Computed values

clean Ta(110) surface, W atom (in F4W; bonded to 4 F, and to Ta of the surface) of reacted WF6 (split into F4W (on Ta) and 2 × F (on Ta)), at a coverage of 0.81/nm²
functional: r2SCAN ΔSCF on r2SCAN+rVV10 geometries
remark: not checked against measurements; other products may be lower; less sure for a transition metal in a compound
core-level W 4f7/2 binding-energy shift (relative to W bonded to 6 F in gaseous WF6, after adding the adsorbate-free surface's work function): -8.61 eV
initial-state part of the W 4f7/2 shift (relative to W bonded to 6 F in gaseous WF6, after adding the adsorbate-free surface's work function): -4.17 eV
final-state (screening) part of the W 4f7/2 shift (relative to W bonded to 6 F in gaseous WF6, after adding the adsorbate-free surface's work function): -4.44 eV

distorted cubic TaN(100) without adsorbates, W atom (bonded to 6 F, and to N and Ta of the surface) of intact adsorbed WF6, at a coverage of 0.65/nm²
functional: PBEsol ΔSCF on r2SCAN+rVV10 geometries
remark: not checked against measurements; the thin slab distorts; the surface is metastable, as it has a lower form; a lower magnetic state wasn't used; the slab is probably too thin, so it may be 0.4 eV off; a bond of the surface opens; less sure for a transition metal in a compound
core-level W 4f7/2 binding-energy shift (relative to W bonded to 6 F in gaseous WF6, after adding the adsorbate-free surface's work function): -8.34 eV

clean TiN(100) slab, W atom (bonded to 5 Cl, and to N of the surface) of intact adsorbed WCl5, at a coverage of 0.86/nm²
functional: r2SCAN ΔSCF on r2SCAN+rVV10 geometries
remark: not checked against measurements; about the mean of a spin-split line; less sure for a transition metal in a compound
core-level W 4f7/2 binding-energy shift (relative to W bonded to 6 F in gaseous WF6, after adding the adsorbate-free surface's work function): -10.98 eV
initial-state part of the W 4f7/2 shift (relative to W bonded to 6 F in gaseous WF6, after adding the adsorbate-free surface's work function): -6.54 eV
final-state (screening) part of the W 4f7/2 shift (relative to W bonded to 6 F in gaseous WF6, after adding the adsorbate-free surface's work function): -4.44 eV

0.5 ML O(3-fold hollow)/Mo(110)-(2×1), W atom (bonded to 5 Cl, and to O of the surface) of intact adsorbed WCl5, at a coverage of 0.89/nm²
functional: RPBE ΔSCF on r2SCAN+rVV10 geometries
remark: not checked against measurements; partly dissociated, with a bond stretched by over 18%; at best metastable, as a reacted form is lower; about the mean of a spin-split line; may include a change of magnetic state; less sure for a transition metal in a compound
core-level W 4f7/2 binding-energy shift (relative to W bonded to 6 F in gaseous WF6, after adding the adsorbate-free surface's work function): -7.85 eV

hydroxylated monoclinic HfO2 (-111) facet with 2.3 terminal OH and 2.3 μ-OH groups per nm², W atom (in C8H19N2OW; bonded to 2 N and O, and to 2 O of the surface) of the adsorbed product of the step O-W(NtBu)2(NMe2)* + H2O → O-W(NtBu)2(OH)* + HNMe2 (earlier: W(NtBu)2(NMe2)2 binds at O-H and loses NMe2 as HNMe2), at a coverage of 0.76/nm²
functional: HSE06 ΔSCF on r2SCAN+rVV10 geometries
remark: not checked against measurements; the product may have lower forms; less sure for a transition metal in a compound
core-level W 4f7/2 binding-energy shift (relative to W bonded to 4 N in gaseous W(NtBu)2(NMe2)2): 1.07 eV

clean Cu(100) surface, W atom (in Cl4W; bonded to 4 Cl, and to 3 Cu of the surface) of the adsorbed product of the step WCl5 → WCl4* + Cl*, at a coverage of 0.99/nm²
functional: RPBE ΔSCF on r2SCAN+rVV10 geometries
remark: not checked against measurements; may be in another magnetic state; the product may have lower forms; less sure for a transition metal in a compound
core-level W 4f7/2 binding-energy shift (relative to W bonded to 6 F in gaseous WF6, after adding the adsorbate-free surface's work function): -9.24 eV

β-Si3N4(0001) with 6.0 NH2 and 6.0 NH per nm², W atom (in a molecule with no bond to the surface; bonded to 4 N) of intact adsorbed W(NtBu)2(NMe2)2, coverage 0.67 per nm²
functional: r2SCAN ΔSCF on r2SCAN+rVV10 geometries
remark: not checked against measurements; less sure for a transition metal in a compound
core-level W 4f7/2 binding-energy shift (relative to W bonded to 4 N in gaseous W(NtBu)2(NMe2)2): -0.63 eV
initial-state part of the W 4f7/2 shift (relative to W bonded to 4 N in gaseous W(NtBu)2(NMe2)2): 0.03 eV
final-state (screening) part of the W 4f7/2 shift (relative to W bonded to 4 N in gaseous W(NtBu)2(NMe2)2): -0.66 eV

clean Ir(111) surface, W atom (bonded to 5 Cl, and to 3 Ir of the surface) of intact adsorbed WCl5, at a coverage of 0.98/nm²
functional: RPBE ΔSCF on r2SCAN+rVV10 geometries
remark: not checked against measurements; about the mean of a spin-split line; less sure for a transition metal in a compound
core-level W 4f7/2 binding-energy shift (relative to W bonded to 6 F in gaseous WF6, after adding the adsorbate-free surface's work function): -7.44 eV